DFT results

amorphous In-Ga-Zn oxide (In:Ga:Zn = 2:1:2), O atom (bonded to 2 Ga and 1 Zn; to 1 In and 2 Ga without the defect; 2.65 Å from the defect) at interstitial H (charge -1; as H on metal; nearest metals Ga at 1.7 Å, Ga at 1.8 Å, In at 2.7 Å, Zn at 3.0 Å and Ga at 3.3 Å) / HSE06 on r2SCAN geometries (remark: such values missed their lab check; a learned potential made the glass; usually not the lowest form at this charge) / C_Q(¹⁷O): 4.12 MHz
SrTiO3 (perovskite), (001) film clamped to the lattice of CaRuO3, space group I4cm, pseudocubic axes a ≤ b, single domain at 0 K and fixed strain / DFT-LDA (remark: the same calculation in r2SCAN+rVV10 missed its lab check; the cell is polar, so this may be a frozen ferroelectric's response; omits the quantum motion that keeps real SrTiO3 non-polar) / average total (electronic + ionic) dielectric constant: 89.7 / out-of-plane static dielectric constant: 84.0 / static dielectric constant along a: 92.5 / static ε_r along b: 92.5 / static dielectric constant along c: 84.0
amorphous SiO2 with 4.1 OH per 100 Å² of surface, trichloro(cyclopentadienyl)hafnium adsorbed on a full inhibitor layer of (dimethylamino)trimethylsilane (bound by SiMe3(NMe2) + H* → SiC3H9* + C2H7N; 2.8 per nm²), surface cell area 1.45 nm² / transition-state theory on r2SCAN+rVV10 (remark: not checked against measurements; one patch of a glass that a learned potential made; the slab has a lower form; with estimated vibrations) / decadic logarithm of the molecular desorption rate constant in s⁻¹ at 150 °C: 12.3
t-phase Hf0.5Zr0.5O2 (P42/nmc) doped with 3.12% La (cation-site basis) and 1.56% F (anion-site basis), fully relaxed, single Zr16Hf15LaO63F SQS / HSE06 hybrid DFT (remark: the same calculation in r2SCAN+rVV10 missed its lab check; the tetragonal cell is distorted, and is tetragonal only on average; functionals disagree widely) / mean static relative permittivity at constant strain: 36.4 / smallest principal static relative permittivity, strain-clamped: 18.6 / intermediate principal value of the clamped static dielectric tensor: 39.8 / maximum principal value of the clamped static dielectric tensor (constant strain): 50.8
Hf(NEt2)4 adsorbed on Si(100)-(2×1), with one H on each dimer atom, intact molecule, surface coverage 0.42 nm^-2 / ωB97M-V//r2SCAN+rVV10 (remark: not checked against measurements) / adsorption energy (negative if bound): -0.98 eV
pristine monoclinic HfO2(-111), one impact of a neutral 25 eV Ne atom, incident along the normal, aimed at a point 0.1 Å from the highest Hf atom, on a line that passes 1.69 Å from O at the top and 0.10 Å from Hf 0.9 Å below the top, slab at 0 K, depths below the host's highest atom, negative above it / r2SCAN molecular dynamics (remark: one trajectory, not a mean) / rise in potential energy 0.8 fs into the simulation: -0.01 eV / rise in potential energy 5 fs into the simulation: -0.01 eV / rise in potential energy 9.2 fs into the simulation: 0.12 eV / rise in potential energy 13.5 fs into the simulation: 1.47 eV / rise in potential energy 19.2 fs into the simulation: 21.63 eV / rise in potential energy 20 fs into the simulation: 22.28 eV
O-vacancy defect near the Hf0.5Zr0.5O2(100) (orthorhombic)/SiO2 (amorphous) interface, mixed Hf/Si coordination (1 Hf, 1 Si), 0.6 Å inside a-SiO2 from interface 1 / HSE06 hybrid DFT (remark: one site in one model; this method missed its lab check) / isotropic part of the 29Si hyperfine tensor at the atom with the largest spin, charge state +1: -1069.1 MHz
substitutional Si at a top-layer Al site of the Al/Co-terminated CoAl(110) surface / RPBE on rescaled rev-vdW-DF2 geometries (remark: the same calculation in rev-vdW-DF2 missed its lab check on pure metals) / ΔE_sub (Si from Si(s), Al to Al(s)): -0.32 eV / E_segr from a like site at 4.1 Å depth to this site (negative if exothermic): -0.27 eV
dual cation-doped m-Hf0.5Zr0.5O2 (P21/c) with Y on 6.25% and Ge on 3.12% of cation sites and charge-compensating vacancies on 1.56% of O sites, fully relaxed, single Zr15Hf14Y2GeO63 SQS / DFT-LDA / mean static relative permittivity at constant strain: 18.1 / smallest principal static relative permittivity, strain-clamped: 15.2 / intermediate principal value of the clamped static dielectric tensor: 18.8 / maximum principal value of the clamped static dielectric tensor (constant strain): 20.4
wurtzite-type AlN with zinc substituted on 8.33% and silicon on 8.33% of the cation sites, zero stress, one Al40Zn4Si4N48 special quasirandom structure (SQS), single-domain / r2SCAN meta-GGA (remark: not checked against measurements) / piezoelectric coefficient e33: 1.34 C m⁻² / piezoelectric coefficient e31: -0.55 C m⁻² / piezoelectric coefficient e15: -0.30 C m⁻² / piezoelectric stress constant e31,f of a clamped thin film: -0.92 C m⁻²
amorphous Si3N4 with 4.3 NH2 and 4.3 NH per nm², reaction NH2* + BuCCH → C6H9* + NH3 (BuCCH = 1-hexyne), 1.16 nm² cell, gas at 10 Pa / transition-state theory on r2SCAN+rVV10 (remark: this method missed its lab check on sticking probabilities; its edge-sharing tetrahedra may be unusually reactive; one patch of a glass that a learned potential made; the slab has a lower form; with estimated vibrations) / log10 of net reaction events per site per second at 150 °C, disregarding competing reactions: -16.0 / log10 of net reaction events per site per second at 250 °C, disregarding competing reactions: -13.1 / log10 of net reaction events per site per second at 350 °C, disregarding competing reactions: -11.2 / log10 of net reaction events per site per second at 450 °C, disregarding competing reactions: -9.7
(Y_Hf, V_O) defect pair at the 180° domain wall parallel to (010) in the polar orthorhombic Pca2₁ phase of Hf0.5Zr0.5O2, sign change of the tetragonal order parameter at a locally Pbca wall, polar sheets in register, layer-by-layer cation order along c, charge +1 defect at (x, y, z) = (0, 0, 0) and (-0.25, -0.25, -0.25) of the nonpolar parent cell, 3-fold O site, one such defect every 53 Å² of wall, O crosses the metal plane during wall migration / HSE06 on r2SCAN+rVV10 geometries (remark: not checked against measurements; a lower path may be missing; a well on the path isn't counted; uncorrected for its images' field, which can attract the wall) / ΔE_barrier for the DW to pass the defect, overall, easier direction: 0.965 eV / largest overall uphill energy for the domain wall to get past the defect, harder of the two directions: 1.670 eV